| Crystal | Case | Functional | Remark | Result |
|---|---|---|---|---|
| a-SiO2 carrying 2.1 trimethylsilyloxy groups and 2.1 OH per square nanometre | C atom (in C11H20O2; bonded to 4 C; one of 2 alike) of reacted 2,2,6,6-tetramethyl-3,5-heptanedione (enol) (turned into C12H23O2 (with CH3 from the slab, on Si)), surface coverage 0.69 nm⁻² | r2SCAN on r2SCAN+rVV10 geometries | one small patch, and a learned potential made the glass; the surface is metastable, as it has a lower form; other products may be lower | ground-state Bader charge of C 0.09 e; Bader atomic charge q(C) in the core-hole final state, hole charge counted -0.98 e; adsorbate's uptake of Bader electrons in response to core ionisation (overstates the charge transfer) 0.17; spread of initial-state C 1s binding-energy shifts over like sites (maximum minus minimum) 0.18 eV |
| clean m-HfO2(-111) | C atom (bonded to O, and to Hf of the surface) of intact adsorbed CO, surface coverage 0.76 nm⁻² | r2SCAN on r2SCAN+rVV10 geometries | less sure, as electrons probably drifted into a level that the hole pulls down | Bader atomic charge q(C) in the core-hole final state, hole charge counted 0.79 e; adsorbate's uptake of Bader electrons in response to core ionisation (overstates the charge transfer) 0.62 |